Calculated properties

According to ωB97X-D3(BJ), the transition state of the gas-phase ligand exchange Mo(CH2CHCH2)Cp(CO)2 + AlH(CH3)2 → MoHCp(CO)2 + Al(CH2CHCH2)(CH3)2 (singlet pathway, elementary step 1 of 2) has an imaginary-mode wavenumber (magnitude) of 346 cm⁻¹, an additional inter-reactant Mo–Al bond distance of 3.14 Å, a Mayer bond order (MBO) of the additional Mo–Al bond linking the reactants of 0.17 and a Hirshfeld charge of the first reactant fragment of 0.29 e. According to DFT-r2SCAN, S migration by the interstitial mechanism in TiAlN2 (I41/amd) (at rest S takes a site of N and pushes that atom out, at the highest saddle for diffusion in three dimensions, S next to 2 N and 1 Al and 1 Ti, host Al displaced off the lattice sites) (remark: rough, from a coarse k-mesh) has a relaxation volume ΔV_rel of 22.6 Å³. According to TASK on r2SCAN+rVV10 geometries, a shorted capacitor of polar (Pca21) ZrO2 (001) between C-ended TaC(111) electrodes (8 cation planes thick, rock-salt TaC strained to fit the film, abrupt single-domain model, polarization counted from cubic fluorite) (remark: the same calculation in r2SCAN+rVV10 missed its lab check; an electrode reconstructed; includes any change in the interface's bonding) has a change in electron barrier height on polarisation reversal (pointing away from the electrode minus towards it) of -0.36 eV. According to rev-vdW-DF2//r2SCAN+rVV10, the reaction O-H* + InCp → O-In* + CpH (first ligand exchange) on hexagonal wurtzite ZnO(0001) surface hydroxylated with 5.6 bridge-bonded OH per nm² (1.08 nm² surface cell) (remark: not checked against measurements; a bond of the adsorbed molecule has already changed; the polar slab has an unscreened field) has an energy of adsorption before reaction, with negative values for bound states of -1.13 eV. According to PBE0-D3(BJ)//ωB97X-D3(BJ), gas-phase ligand exchange between Al(CH3)2Cl and SnCl4 to form Al(CH3)Cl2 and Sn(CH3)Cl3 (remark: not checked against measurements) has an activation enthalpy ΔH‡ at 298 K for the singlet pathway from isolated reactants of -11.4 kJ mol⁻¹. At the LDA on r2SCAN+rVV10 geometries level, an isolated GaN(0001) slab of 7 cation planes built from the P6_3mc wurtzite phase (2×2 supercell, 3 × (OH⁻ on the +P face, H⁺ on the −P face), 1 Sc_Ga per 35 Å² cell in the outermost −P cation layer) (remark: not checked against measurements; sensitive to the arrangement of H) shows a doping-induced shift of the vacuum level at the positive polar face relative to that at the negative polar face of -0.06 eV. According to r2SCAN+rVV10, a bilayer of MoSSe (S-Mo-Se from the bottom) on MoSSe (Se-Mo-S from the bottom) in AbA BcB stacking (at -4% biaxial strain, sites lettered from the bottom, anions in capitals) (remark: not checked against measurements) has a theoretical band-gap energy of 1.34 eV. According to LAK on r2SCAN geometries, an O atom (bonded to 2 In and 1 Zn; 3.20 Å from the defect) at an O vacancy (charge +2; the missing O was bonded to 4 Zn; nearest metals Zn at 1.9 Å, Zn at 2.1 Å, Zn at 2.4 Å, Zn at 2.9 Å and Zn at 2.9 Å) in amorphous In-Zn oxide (In:Zn = 1:3) (remark: such values missed their lab check; a learned potential made the glass) has an oxygen-17 quadrupolar coupling C_Q of 4.74 MHz. According to rev-vdW-DF2, the reaction SiH2I2* → SiH2I* + I* on Si-terminated TaSi2(10-12) precovered with 9.2 Cl per nm² (1.53 nm² cell) (remark: this method missed its lab check on clean surfaces' barriers; the layer has a lower arrangement that the search missed; the barrier may be too high, as the path starts above the reactants' lowest state; the surface itself rearranges; counts from the reactant's rearranged layer; the top may be too high, as its layer is in a higher form than the reactant's; may include a further rebuilding of the surface; the layer is metastable; DFT didn't follow the whole path; it binds differently on the clean surface) has a ΔΔE_TS (covered − clean, each vs. gas phase) of 3.19 eV. According to rev-vdW-DF2//r2SCAN+rVV10, the etch step (*Si)2(*SiH)Si• + XeF2(g) → (*Si)2(*SiH)SiF + XeF(g) (the dangling bond taking F from XeF2) on Si(100)(2×1) with two H atoms per dimer (one on each Si) (1.18 nm² surface cell) (remark: not checked against measurements; other bonds change too) has a ΔE_rxn with reactants and products at infinite separation of -2.98 eV, a reaction energy ΔEr (free reactants to adsorbed products, desorption excluded) of -5.85 eV and an energy required to desorb the volatile reaction product of 2.87 eV. At the rev-vdW-DF2//r2SCAN+rVV10 level, the etch step (*Ge)(*Si)(*SiF)GeF + F(g) → (*Ge)(*Si)GeF2 + *SiF• (F• breaking the Ge-Si dimer bond, from the Ge side) on Si0.5Ge0.5(100)-(2×1) with one F per dimer atom (at a site where one Ge atom starts bonded to F at 1.74, Si at 2.40, Si at 2.47, Ge at 2.44 Å, 1.22 nm² cell) (remark: r2SCAN+rVV10 missed its lab check on barriers; a barrierless path may exist; a lower path may exist; any barrier to the etchant's arrival is left out; its electronic state is in doubt; one random arrangement of the alloy; semilocal DFT tends to lower or remove radicals' barriers; the saddle covers only a later part of the step; the saddle covers only part of the step) shows a reverse activation energy of 0.31 eV. At the r2SCAN+rVV10 level, α-Al2O3(1-102) following HBr adsorption on the bare surface to θ = 8.2 nm⁻² (1.22 nm² surface cell) (remark: a rebuilt layer, which a real surface needn't reach) shows a mean q_Bader(Al) before modification, lifted surface Al bonded to 2 added Br atoms of 2.58 e, a mean Bader charge of lifted surface Al bonded to 2 Br from the added atoms, after modification of 2.51 e, an average pre-modification Al–O bond distance over the unbroken backbonds of lifted surface Al coordinated to 2 added Br of 1.800 Å and a mean intact Al–O back-bond length after modification for a raised surface Al atom bound to 2 added Br of 1.752 Å. At the one-shot HSE06 on r2SCAN+rVV10 orbitals and geometries level, a substrate-free HfO2 film 8 cation layers thick, cut parallel to the (201) plane of the antipolar Pbca crystal (H2O adsorbed on both surfaces at 3 per 74 Å² each, indexed to lattice parameters 10.0, 5.2 and 5.0 Å) (remark: not checked against measurements; sensitive to the arrangement of H) shows a shift in bulk-based ionization potential from the bare-slab value (averaged over both surfaces) of 0.68 eV. According to ωB97M-V//ωB97X-D3(BJ), the protolytic elimination of HCl from Ta(NH2)2Cl3 + NH3 to form Ta(NH2)3Cl2 in the gas phase has an Eckart tunneling correction factor for the highest transition state at 100 °C of 1, an Eckart tunneling correction factor for the highest transition state at 200 °C of 1, an Eckart tunneling correction factor for the highest transition state at 300 °C of 1 and an Eckart tunneling correction factor for the highest transition state at 400 °C of 1. According to r2SCAN-D4/SMD//B3LYP-D4, the aqueous oxidation of the Si-P bond of Si(OH)3-PH2 (a cluster model of phosphorus-doped silicon) by H2O2 (3 further explicit waters, etchant at 1 mol/L, an alternative to the lowest path found, multistep oxidation) (remark: this method missed its lab check) has a ΔG‡ at 25 °C (maximum rise in G from the reactants or any prior minimum) of 56.6 kJ mol⁻¹. At the transition-state theory on HSE06-D3(BJ)//r2SCAN+rVV10 with a CCSD(T) cluster correction level, the etch step (*O)3Si(OCH3) + HF(g) + HF(g) → (*O)2SiF(OCH3) + *OH + HF(g) (HF breaking the Si-O back bond, with a second HF as the proton's relay) on α-cristobalite SiO2(101) with a surface OCH3 density of 4.9 nm⁻² (1.63 nm² surface cell) (remark: r2SCAN+rVV10 missed its lab check on barriers) shows a log10 of the elementary-step rate constant in s⁻¹ from the adsorbed state at T = 25 °C of -11.7, a log10 of the elementary-step rate constant in s⁻¹ from the adsorbed state at T = 250 °C of -2.1 and a log10 of the elementary-step rate constant in s⁻¹ from the adsorbed state at T = 600 °C of 3.0.